Compound & Space group & System & Functional & Remark & Result \\
\hline
orthorhombic Zr8Cr2FePt & No. 21 & - & MACE-MPA-0 (machine-learned potential) & - & average volume per atom 20 Å3/atom \\
orthorhombic CsHO & No. 36 & - & HSE12s & - & computed band-gap energy 5.5 eV \\
orthorhombic MgZrCo(001) surface & No. 63 & 11.9 Å thick & DFT-PBEsol & - & surface formation energy 1.7 J m-2 \\
hexagonal KPb2C2O6F & No. 194 & 2D sheet, 1-layer & rVV10 & - & hole conductivity effective mass (directional harmonic mean) 1.918 mₑ \\
LaRh2P2 & I4/mmm & (100) surface, 6.2 Å film & PET-OMAD-S (machine-learned potential) & - & surface formation energy 1.3 J m-2 \\
triclinic CuMnGaSeS2 & No. 1 & - & N12 & not the ground state & net magnetic moment μ 0.8 μ_B/atom \\
tetragonal silver indium disulfide & - & Ge_In, 1 out of 8 & BLYP & doubtful: it includes the strain energy of another functional's geometry & substitution energy 1.3 eV \\
orthorhombic Sr2GeO4 (strontium orthogermanate) & No. 70 & (010) surface plane, 7.8 Å thick & DFT-PBEsol & - & E_vac − E_CBM 2.9 eV \\